Calculated properties

Within RPBE ΔSCF on r2SCAN+rVV10 geometries, an N atom (bonded to H, C and N; donating an H bond to N) of intact adsorbed 1,2,4-triazole on bare, unpassivated (100) TiN (coverage = 0.86/nm2) (remark: not checked against measurements) is found to have a core-level N 1s binding-energy shift (relative to N bonded to H, C and N in gaseous triazole, after adding the adsorbate-free surface's work function) of -3.22 eV.

An N atom (bonded to 2 C and Hf) of intact adsorbed HfCp(NMe2)3 on dried a-SiO₂ with strained, exposed Si atoms and 1.4 free OH groups per nm² (coverage = 0.69/nm2) was studied in HSE06 ΔSCF on r2SCAN+rVV10 geometries (remark: not checked against measurements; one small patch, and a learned potential made the glass; the surface is metastable, as it has a lower form; partly dissociated, with a bond stretched by over 18%), where its core-level N 1s binding-energy shift (relative to N bonded to 2 C and Hf in gaseous HfCp(NMe2)3) equals 1.63 eV.

Within PBEsol ΔSCF on r2SCAN+rVV10 geometries, an N atom (in C8H24N4Ta; bonded to 2 C and Ta; one of 3 alike) of reacted Ta(NMe2)5 (split into C8H24N4Ta (on Co and Si) and C2H6N (on Si)) on adsorbate-free (111) surface of CoSi₂ with Si/Co/Si as its top three atomic layers (coverage = 0.91/nm2) (remark: not checked against measurements; other products may be lower) is found to have a core-level N 1s binding-energy shift (relative to N bonded to 2 C and Ta in gaseous Ta(NMe2)5, the mean over its unlike such atoms, after adding the adsorbate-free surface's work function) of 0.38 eV.

Within PBEsol ΔSCF on r2SCAN+rVV10 geometries, an N atom (in N2; bonded to N, and to Mo of the surface) of reacted N2O (split into N2 (on Mo) and O (on Mo)) on Mo(110)-(2×1) with 0.5 ML of O in threefold hollow sites (coverage = 0.89/nm2) (remark: not checked against measurements; other products may be lower) is found to have a core-level N 1s binding-energy shift (relative to N bonded to N in gaseous N2O, after adding the adsorbate-free surface's work function) of -3.08 eV.

An N atom (bonded to 3 Si at 1.75 to 1.79 Å; 2.9 Å from the defect's centre; 2.9 Å into the amorphous Si3N4 from the interface) at interstitial H (charge +1; 1.5 Å into the amorphous Si3N4 from the interface) in a stack of Si₃N₄/Si(001) interface was studied in r2SCAN ΔSCF on HSE06 geometries (remark: atoms' shifts narrowly missed their lab check; one small model of the interface), where its core-level N 1s binding-energy shift (relative to the mean line inside the amorphous Si3N4 without the defect) equals 0.81 eV.

Within r2SCAN ΔSCF, a P-on-N substitution in β-N₄Si₃ (charge 0, on the N site with 3 Si at 1.73 to 1.74 Å, atom: N with 3 Si at 1.75 Å, 4.8 Å from the defect) (remark: such values missed their lab check) is found to have a core-level N 1s binding-energy shift (relative to the same site in the perfect crystal) of 0.18 eV, a core-level N 1s binding-energy shift (relative to the mean over N's sites in the perfect crystal) of 0.29 eV, an initial-state part of the N 1s shift (relative to the same site in the perfect crystal) of 0.27 eV and a final-state (screening) part of the N 1s shift (relative to the same site in the perfect crystal) of -0.09 eV.

Within r2SCAN ΔSCF on r2SCAN+rVV10 geometries, an N atom (bonded to 2 C and Si) of intact adsorbed SiMe3(NMe2) on Ru(0001) slab with an ordered (2×2) overlayer of O adatoms in threefold hcp positions (¼ monolayer) (coverage = 0.99/nm2) (remark: not checked against measurements) is found to have a core-level N 1s binding-energy shift (relative to N bonded to 2 C and Si in gaseous SiMe3(NMe2), after adding the adsorbate-free surface's work function) of -0.16 eV, an initial-state part of the N 1s shift (relative to N bonded to 2 C and Si in gaseous SiMe3(NMe2), after adding the adsorbate-free surface's work function) of 2.20 eV and a final-state (screening) part of the N 1s shift (relative to N bonded to 2 C and Si in gaseous SiMe3(NMe2), after adding the adsorbate-free surface's work function) of -2.36 eV.

Within r2SCAN ΔSCF on r2SCAN+rVV10 geometries, an N atom (bonded to 3 Si, and to Hf of the surface) of intact adsorbed trisilylamine on hydroxylated m-HfO₂(1̄11) with terminal and bridging OH coverages of 2.3 and 2.3 nm⁻² (coverage = 0.76/nm2) (remark: not checked against measurements) is found to have a core-level N 1s binding-energy shift (relative to N bonded to 3 Si in gaseous SiH3(NSi2H6)) of -1.53 eV, an initial-state part of the N 1s shift (relative to N bonded to 3 Si in gaseous SiH3(NSi2H6)) of 0.00 eV and a final-state (screening) part of the N 1s shift (relative to N bonded to 3 Si in gaseous SiH3(NSi2H6)) of -1.53 eV.

Within r2SCAN ΔSCF, a vacancy of O next to a vacancy of O in Si2N2O [Cmc21] (charge 0, atom: N with 3 Si at 1.74 to 1.76 Å, 2.6 Å from the defect) (remark: such values missed their lab check) is found to have a core-level N 1s binding-energy shift (relative to the perfect crystal) of -0.16 eV, an initial-state part of the N 1s shift (relative to the perfect crystal) of 0.18 eV and a final-state (screening) part of the N 1s shift (relative to the perfect crystal) of -0.34 eV.

An N atom (bonded to 2 C and Ti, and to Ga of the surface) of intact adsorbed Ti(NMe2)4 on pristine surface of amorphous InGaZnO₄ (coverage = 0.86/nm2) was studied in PBEsol ΔSCF on r2SCAN+rVV10 geometries (remark: not checked against measurements; one small patch, and a learned potential made the glass; at best metastable, as a reacted form is lower), where its core-level N 1s binding-energy shift (relative to N bonded to 2 C and Ti in gaseous Ti(NMe2)4) equals 1.14 eV.

An N atom (bonded to 2 H and C, and to Ru of the surface) of intact adsorbed tBuNH2 on bare, unpassivated (110) RuAl (coverage = 1.00/nm2) was studied in RPBE ΔSCF on r2SCAN+rVV10 geometries (remark: not checked against measurements), where its core-level N 1s binding-energy shift (relative to N bonded to 2 H and C in gaseous tBuNH2, after adding the adsorbate-free surface's work function) equals -0.15 eV.

Within r2SCAN ΔSCF, a vacant Ga site next to an Al-on-Ga substitution in GaN (charge -3, atom: N with 1 Al at 1.79 Å and 2 Ga at 1.85 Å, 1.8 Å from the defect) (remark: such values missed their lab check) is found to have a core-level N 1s binding-energy shift (relative to the perfect crystal) of -2.73 eV, an initial-state part of the N 1s shift (relative to the perfect crystal) of -2.93 eV and a final-state (screening) part of the N 1s shift (relative to the perfect crystal) of 0.20 eV.

Within r2SCAN ΔSCF on r2SCAN+rVV10 geometries, an N atom (in C6H18HfN3; bonded to 2 C and Hf) of the adsorbed product of the step Hf(NMe2)4 → Hf(NMe2)3* + NMe2* on bare, unpassivated (101̄0) AlN (coverage = 1.08/nm2) (remark: not checked against measurements; the product may have lower forms) is found to have a core-level N 1s binding-energy shift (relative to N bonded to 2 C and Hf in gaseous Hf(NMe2)4) of 0.01 eV, an initial-state part of the N 1s shift (relative to N bonded to 2 C and Hf in gaseous Hf(NMe2)4) of 1.10 eV and a final-state (screening) part of the N 1s shift (relative to N bonded to 2 C and Hf in gaseous Hf(NMe2)4) of -1.09 eV.

An N atom (bonded to 3 C, and to W of the surface) of intact adsorbed NMe3 on clean W(110) (coverage = 0.88/nm2) was studied in PBEsol ΔSCF on r2SCAN+rVV10 geometries (remark: not checked against measurements), where its core-level N 1s binding-energy shift (relative to N bonded to 3 C in gaseous NMe3, after adding the adsorbate-free surface's work function) equals 0.44 eV.

An N atom (bonded to 3 H, and to Al of the surface) of intact adsorbed NH3 on bare, unpassivated (110) NiAl (coverage = 1.08/nm2) was studied in RPBE ΔSCF on r2SCAN+rVV10 geometries (remark: not checked against measurements), where its core-level N 1s binding-energy shift (relative to N bonded to 3 H in gaseous NH3, after adding the adsorbate-free surface's work function) equals -0.35 eV.

An N atom (in C6H17N2OZr; bonded to 2 C and Zr) of the adsorbed product of the step O-Zr(NEtMe)3* + H2O → O-Zr(NEtMe)2(OH)* + HNEtMe (earlier: Zr(NEtMe)4 binds at O-H and loses NEtMe as HNEtMe) on hydroxylated monoclinic ZrO2(-111), with 4.5 bridging OH per nm² (coverage 0.75 per nm²) was studied in r2SCAN ΔSCF on r2SCAN+rVV10 geometries (remark: not checked against measurements; the product may have lower forms), where its core-level N 1s binding-energy shift (relative to N bonded to 2 C and Zr in gaseous Zr(NEtMe)4) equals -0.31 eV, its initial-state part of the N 1s shift (relative to N bonded to 2 C and Zr in gaseous Zr(NEtMe)4) equals 0.45 eV and its final-state (screening) part of the N 1s shift (relative to N bonded to 2 C and Zr in gaseous Zr(NEtMe)4) equals -0.76 eV.